α-Al2O3 (space group R-3c), Y on Al's site next to Y on Al's site, charge -1, spin 1/2, about C1 symmetry, nucleus: Y with 7 O at 2.09 to 3.02 Å, part of the defect, 3.25 Å from the atom with the most spin
functional: r2SCAN on HSE06 geometries
net spin on the atom (in its Voronoi cell): 0.257 electrons

amorphous Si3N4 with surface concentrations [F] = 4.3 nm⁻² and [NH] = 4.3 nm⁻², etch step (*N)2(*NH)SiF + HF(g) + HF(g) → (*N)2SiF2···*NH2 + HF(g) (HF adding across the Si-N back bond (to *NH), with a second HF as the proton's relay), Si centre, starting bond lengths Si–F 1.59 Å, Si–N 1.69, 1.80 and 1.84 Å, surface area per cell 1.16 nm²
functional: HSE06-D3(BJ)//r2SCAN+rVV10
remark: one patch of a glass that a learned potential made; one site of one small amorphous model; the surface is metastable, as it has a lower form
theoretical gap of the thin slab with its surface states (before the step): 4.97 eV
highest occupied level of the slab (before the step, relative to vacuum): -6.93 eV
lowest unoccupied level of the slab (before the step, relative to vacuum): -1.96 eV

polar orthorhombic (Pca21) Hf0.5Zr0.5O2 with Lu on 6.25% of the cation sites and compensating vacancies on 1.56% of the O sites, in-plane cell vectors of the polar phase's (111) plane scaled by -2% biaxial strain, own orientation of lowest energy, one special quasi-random Hf15Zr15Lu2O63 cell
functional: PBEsol
remark: not checked against measurements
energy relative to the polar Pca21 film: -0.7 meV per formula unit

amorphous HfO2 with 6.7 F per nm², C atom (bonded to H and 2 C; one of 5 alike) of intact adsorbed aniline, coverage 0.84 per nm²
functional: PBEsol ΔSCF on r2SCAN+rVV10 geometries
remark: not checked against measurements; one small patch, and a learned potential made the glass; the surface is metastable, as it has a lower form
core-level C 1s binding-energy shift (relative to C bonded to H and 2 C in gaseous aniline, a mean over 5 such atoms): 0.72 eV

amorphous SiO2 with 4.1 × 10¹⁴ F atoms/cm², etch step (*O)3SiF + COF2(g) → (*O)2SiF2 + *OCOF (COF2 breaking the Si-O back bond), reacting Si: initial d(Si-F) = 1.56 Å, d(Si-O) = 1.61, 1.62, 1.64 Å, 1.64 Å bond broken, 1.45 nm² supercell
functional: HSE06-D3(BJ)//r2SCAN+rVV10 with a ωB97M-V cluster correction
remark: r2SCAN+rVV10 missed its lab check on barriers; one patch of a glass that a learned potential made; one site of one small amorphous model; the surface is metastable, as it has a lower form
activation barrier (from the adsorbed state): 1.94 eV
transition-state energy (relative to the separated reactants): 1.62 eV
reverse barrier: 3.24 eV
overall barrier (largest rise from any state to a later one): 1.94 eV

dissociation of adsorbed MoO2Br2 into adsorbed MoOBr2 and O on Cl-covered, Si-terminated tetragonal MoSi2(112) (8.1 Cl nm⁻²), 1.24 nm² surface supercell
functional: r2SCAN+rVV10//rev-vdW-DF2
remark: the same calculation in rev-vdW-DF2 missed its lab check on clean surfaces' barriers; the layer has a lower arrangement that the search missed; the surface itself rearranges; the layer rearranges into a higher form than its reference, and a lower one may exist; may include a further rebuilding of the surface; it binds differently on the clean surface; the top lies below the separated reactants or products
energy of the transition state less that on the clean surface, both relative to the gas: 2.08 eV

F-terminated Si(100)-(2×1) (one F per dimer atom), N atom (in C8H24N4Zr; bonded to 2 C and Zr; one of 2 alike) of reacted Zr(NMe2)4 (split into C4H12F2N2Zr (with F2 from the slab, with no bond to the surface) and 2 × C2H6N (on Si)), adsorbate coverage of 0.85 per nm²
functional: r2SCAN ΔSCF on r2SCAN+rVV10 geometries
remark: its lab check passed, but had no case like this; other products may be lower
core-level N 1s binding energy (from the vacuum level of the adsorbate-free surface, calibrated to one measured line): 403.13 eV

gaseous SeEtF, name: ethylfluoroselenium
functional: G0W0@ωB97X-D3(BJ)//ωB97X-D3(BJ)
binding energy of occupied level 7 (counted from the highest, with levels of like energy grouped): 15.2 eV
binding energy of occupied level 8 (counted from the highest, with levels of like energy grouped): 15.9 eV
binding energy of occupied level 9 (counted from the highest, with levels of like energy grouped): 16.5 eV

Ge(110) with top-site H termination (one H per top Ge atom) and 0.7 Br per nm² substituted for H, reaction H(surface) + HBr(g) → Br(surface) + H2(g), surface unit cell of 1.36 nm²
functional: RPBE//r2SCAN+rVV10
remark: r2SCAN+rVV10 missed its lab check on metals
mean reaction energy (from zero up to this coverage): -0.63 eV

reaction of adsorbed Ir(hfac) with adsorbed O giving adsorbed Ir and adsorbed CF3C(O)2CHC(CF3)O on Ir(100), hfac: hexafluoroacetylacetonate
functional: RPBE//rev-vdW-DF2
remark: this method puts whole depositions too far uphill
reaction energy (each species adsorbed separately): 0.41 eV

reaction Al(CH3CH(CH2)CH3)3* → Al(CH3CH(CH2)CH3)2* + CH3CH(CH2)CH3* on Al/Cu-terminated η2-CuAl(001) (axes b < c < a)
functional: harmonic transition-state theory on optB88-vdW//rev-vdW-DF2
remark: the same calculation in rev-vdW-DF2 missed its lab check on barriers; a pose with a barely broken bond is lower
log10 of the forward rate constant in s⁻¹ (200 °C): 10.7
log10 of the forward rate constant in s⁻¹ (300 °C): 11.0
log10 of the forward rate constant in s⁻¹ (400 °C): 11.2

NiAl (space group Pm-3m), randomly placed Ag atoms on Al sites, 2.8 per 100 lattice sites, or 6% of the Al sites
functional: PBEsol
density: 6.36 g/cm³
volume change from the perfect crystal with as many sites (uncertain by 0.5 points or more): 1.0 %

single W adatom on C-covered Rh(111) (θ_C = 0.25 ML)
functional: PBEsol
remark: the same calculation in r2SCAN+rVV10 missed its lab check on metal adatoms; the added element's arrangement is assumed; one such structure, met by chance
adsorption energy from the free atom, once it has entered or rearranged the surface: -9.724 eV

a-Si2N2O slab carrying 1.7 NH2, 3.4 OH and 3.4 NH per nm² of surface, etch step (*NH)2(*O)Si(OH) + H2O(g) + H2O(g) → (*NH)(*O)Si(OH)2 + *NH2 + H2O(g) (H2O breaking the Si-N back bond, with a second H2O as the proton's relay), central Si with r(Si–O) = 1.62, 1.66 Å and r(Si–N) = 1.70, 1.73 Å before reaction, scissile bond 1.73 Å, A_cell = 1.18 nm²
functional: RPBE//r2SCAN+rVV10
remark: not checked against measurements; its edge-sharing tetrahedra may be unusually reactive; one patch of a glass that a learned potential made; one site of one small amorphous model; the surface is metastable, as it has a lower form
reaction energy (from the separated reactants to the separated products): -0.11 eV
reaction energy (from the separated reactants to the adsorbed products, before desorption): -0.32 eV
desorption energy of the gaseous product: 0.22 eV

H2 adsorbed on Mo(110) precovered with 1.7 PhMe per nm², 1.75 nm² cell
functional: optB88-vdW//rev-vdW-DF2
remark: the search may have missed a lower arrangement of the layer; a rough estimate, and no saddle
energy to press the molecule through the layer, relative to the gas: 0.33 eV

CH3OH* → CH3O* + H* on Ru(0001) precovered with 9.8 CO/nm², 1.02 nm² surface supercell
functional: RPBE//rev-vdW-DF2
remark: the barrier may be too high, as the path starts above the reactants' lowest state; any barrier to entering the layer is left out
energy of the transition state relative to the gas-phase reactant: 1.20 eV